Calculated properties

At the DFT-LDA level, 3C-silicon carbide in No. 216 shows an E − E(R3m) of 0.61 meV atom⁻¹.